Compound  Symmetry  System  Method  Remark  Result
baddeleyite-type hafnium oxide  -  Cd$_{\mathrm{Hf}}$ center, net spin 2 μB at charge +2 and 1 μB at charge +1  DD-r²SCAN  the same atoms are lower as another defect  ΔQ in the one-dimensional configuration coordinate diagram (+2/+1) 3.35 amu^½ Å; largest single-atom relaxation between charge states +2 and +1 0.15 angstrom
β-silicon nitride  P6$_{3}$/m  Ag$_{\mathrm{Si}}$ center, net spin 1 μB at charge -2 and 0 μB at charge -3  DFT-r2SCAN  -  ΔQ in the one-dimensional configuration coordinate diagram (-2/-3) 2.51 amu^½ Å; largest single-atom relaxation between charge states -2 and -3 0.22 angstrom
silicon  -  C$_{\mathrm{Si}}$-H$_{\mathrm{i}}$ associate, net spin 1 μB at charge 0 and 0 μB at charge -1  DFT-HSE06  -  ΔQ in the one-dimensional configuration coordinate diagram (0/-1) 1.35 amu^½ Å; largest single-atom relaxation between charge states 0 and -1 0.18 angstrom
quartz (silica)  P3$_{2}$21  Br$_{\mathrm{O}}$ center, net spin 0 μB at charge +1 and 1 μB at charge 0  HISS  -  ΔQ in the one-dimensional configuration coordinate diagram (+1/0) 5.29 amu^½ Å; largest single-atom relaxation between charge states +1 and 0 0.89 angstrom